Simulation summary

| formula | case | method | remark | result |
|---|---|---|---|---|
| C on O's site near the interface of amorphous SiO2 on amorphous InGaZnO4 | 1.7 Å into the amorphous InGaZnO4 from interface 1 | r2SCAN | one site in one model; one charge is only metastable; the glass itself may hold the carrier; includes a wider rearrangement of the stack; an unsure charge correction; its depth differs with its charge; the same calculation in HSE06 missed its lab check | transition level above valence band of amorphous InGaZnO4 (+6/+4) 1.65 eV |
| V_O + N near the interface of a-Al2O3 on a-InGaZnO4 | 6.6 Å from interface 2 on the amorphous InGaZnO4 side | HISS | one site in one model; a metastable level in HSE06; includes a wider rearrangement of the stack; the same calculation in HSE06 missed its lab check | transition level above valence band of amorphous InGaZnO4 (0/-1) 1.31 eV |